Simulation summary

Calculations on a (001)-oriented surface of orthorhombic LaAgZn2 in Pnma (10.2 Å film) with GGA-PBEsol yield a near-Fermi-level density of states (DOS, window half-width ≈ 0.2 eV) of 0.792 states/eV per atom.

Calculations on cubic CoCu2 in Fm-3m with EAM (force field) (remark: without LO-TO splitting) yield a highest-frequency Γ mode without LO–TO splitting of 253 cm⁻¹.

Calculations on a (110)-oriented surface of tetragonal ScCrO4 in I41/amd (9.5 Å film) with r²SCAN yield a largest on-site spin moment of 1.476 μ_B.

With MACE-MPA-0 (machine-learned potential), we obtain for monoclinic Sc6Hf3TiN8 in Cm a shear sound speed (polycrystalline) of 3.459 km s⁻¹ and an elastic-constant Debye temperature T_D of 491.2 K.

Calculations on a (100)-oriented surface of monoclinic Ca2Pd2Bi in C2/c (4.9 Å film) with r²SCAN+SOC yield a vacuum work function of 2.88 eV.

With HISS, we obtain for hexagonal SrMg6Au4 in P-6m2 a near-Fermi-level density of states (DOS, window half-width ≈ 0.4 eV) of 0.372 states/eV per atom.

Calculations on CaLa2O2 in I4/mmm with HSE12 yield a calculated bandgap energy of 0.00 eV.

With HSE, we obtain for a (11-20)-oriented surface of trigonal LiLuTe2 in P-3m1 (6.3 Å film) a calculated smallest direct gap of 2.162 eV.

With MACE-MPA-0 (machine-learned potential), we obtain for the (11-20) surface of CoCuAl5 in R3m (4.2 Å film) a surface formation energy of 1.24 J/m².

With HISS, we obtain for tetragonal BeAg2SnS4 in I-42m a calculated bandgap energy of 2.00 eV.

Calculations on Ti3Fe2Al in P4/mmm with GGA-PBEsol yield a near-Fermi-level density of states (DOS, window half-width ≈ 0.2 eV) of 0.732 states/eV per atom.

Calculations on a neutral In antisite on the As site (In_As) (next to 1 Ca, 3 In and 3 Sr) in triclinic Sr2CaIn2As4 in P-1 (36-atom cell, from the pure elements) with r²SCAN yield an energy of formation of 2.07 eV.

With r²SCAN, we obtain for substitutional Pt on the Fe site (Pt_Fe) in tetragonal ScFeGe in P4/nmm (1 in 8) (remark: doubtful) a substitution energy of -0.92 eV.

With AM05, we obtain for substitutional Sb on the Cr site (Sb_Cr) in tetragonal CrPt5P in P4/mmm (1 in 4) a near-Fermi-level density of states (DOS, window half-width ≈ 0.4 eV) of 0.653 states/eV per atom, a spin polarization P close to the Fermi level of 59.40 %, a cell spin magnetic moment of 11.11 μ_B and a largest on-site spin moment of 3.210 μ_B.

Calculations on the (11-20) surface of Zr2O in P-3m1 (4.9 Å film) with HSE yield a near-Fermi-level density of states (DOS, window half-width ≈ 0.2 eV) of 0.641 states/eV per atom.

With PET-OMat-S (machine-learned potential), we obtain for substitutional Zn on the Cu site (Zn_Cu) (site 2 of 2) in orthorhombic Cu3VS2Te2 in Cmm2 (1 in 12) a substitution energy of -0.18 eV.

Calculations on a neutral Ta vacancy in Ta2WCo9 in P4/mmm (48-atom cell) with GAM (remark: doubtful: the cells may be in different spin or electronic states, so their differences needn't come from the stated change) yield a near-Fermi-level density of states (DOS, window half-width ≈ 0.4 eV) of 0.888 states/eV per atom and a cell spin magnetic moment of 22.86 μ_B.

With GGA-PBEsol, we obtain for a (11-20)-oriented surface of rhombohedral LaNi2In in R-3m (8.8 Å film) a near-Fermi-level density of states (DOS, window half-width ≈ 0.2 eV) of 0.726 states/eV per atom.

With HSE, we obtain for substitutional La on the Y site (La_Y) (site 3 of 3) in monoclinic Y5ScN6 in C2/m (1 in 15) a calculated largest energy gap near the Fermi level of 1.130 eV and a calculated electronic gap between occupied and empty levels of 1.130 eV.

With GGA-PBEsol, we obtain for the (101) surface of Sc4WRu5 in P4/mmm (12.3 Å film) a vacuum work function of 3.55 eV.

Calculations on Al6P3AsSb2 in Pm with PBEsol0 yield a calculated largest energy gap near the Fermi level of 1.966 eV and a calculated electronic gap between occupied and empty levels of 1.966 eV.

Calculations on C substituting for N (site 3 of 3) in PbN3Br in Pnma (1 in 24) with revPBE0 (remark: doubtful) yield a calculated largest energy gap near the Fermi level of 2.236 eV.

Calculations on substitutional Co on the Fe site (Co_Fe) (site 2 of 3) in monoclinic Hf6Fe5Ni in C2/m (1 in 10) with r²SCAN+rVV10 yield a spin polarization P close to the Fermi level of 16.78 % and a largest on-site spin moment of 1.254 μ_B.

With GGA-PBEsol, we obtain for substitutional Zr on the U site (Zr_U) in hexagonal UReB3 in P63/mmc (1 in 12) a near-Fermi-level density of states (DOS, window half-width ≈ 0.4 eV) of 0.663 states/eV per atom.

Calculations on a (010)-oriented surface of monoclinic LiVTiSe4 in Cm (8.7 Å film) with MS-PBEl (remark: doubtful) yield an electron affinity of 4.96 eV.

With GAM, we obtain for a (010)-oriented surface of monoclinic ordered Cd0.25Zn0.75S in Cm (9.6 Å film) an electron affinity of 3.58 eV.

With GGA-PBEsol, we obtain for monoclinic Y6AuSe5 in C2/m a near-Fermi-level density of states (DOS, window half-width ≈ 0.4 eV) of 0.405 states/eV per atom, an isotropic shear modulus μ (Hill approximation) of 42.16 GPa, a VRH Young's modulus of 107.7 GPa, a ν_H of 0.277, a polycrystalline longitudinal elastic wave velocity v_l of 4.535 km s⁻¹ and a shear sound speed (polycrystalline) of 2.518 km s⁻¹.

With vdW-DF2, we obtain for a two-dimensional structure of trigonal RhPCl2 in P3m1 (2 layers) a cleavage energy of 0.29 J/m².

Calculations on substitutional N on the O site (N_O) (site 3 of 5) in monoclinic MgCrO4 in C2/m (1 in 32) with HSE yield a substitution energy of 4.80 eV.

With optPBE-vdW, we obtain for a (010)-oriented surface of monoclinic CdZn4S2Te3 in Cm (4.2 Å film) a calculated bandgap energy of 2.31 eV.

Calculations on tetragonal Mg2HfFeRh4 in P4/mmm with r²SCAN yield a magnetic moment per atom of 0.54 Bohr magnetons per atom.

With PET-OMat-S (machine-learned potential), we obtain for rhombohedral ZrNbFe3Co in R3m (remark: not the ground state) an isotropic shear modulus μ (Hill approximation) of 61.03 GPa, a VRH Young's modulus of 160.0 GPa, a highest Gamma-point phonon wavenumber of the calculated cell of 337.9 cm⁻¹, a formation energy referenced to the F-43m phases of ZrNbCo4 and ZrNbFe4 of 2.571 meV atom⁻¹, a ν_H of 0.311 and a polycrystalline longitudinal elastic wave velocity v_l of 5.170 km s⁻¹.